Simulation summary

diamond-cubic Ge (space group Fd-3m), N on Ge's site next to a vacancy of Ge, net spin 0 μB at charge -1 and 1 μB at charge -2
functional: HISS
remark: the spin is unsure; from an extrapolated curve; such barriers missed their lab check, and real ones can be far lower
classical activation energy for electron capture at charge -1, from the CC diagram: 0.23 eV

diamond cubic Si (space group Fd-3m), Au on Si's site next to interstitial F, net spin 0 μB at charge +2 and 1 μB at charge +1
functional: HSE06
remark: it has rearranged away from the named sites; from an extrapolated curve; such barriers missed their lab check, and real ones can be far lower
classical activation energy for electron capture at charge +2, from the CC diagram: 2.34 eV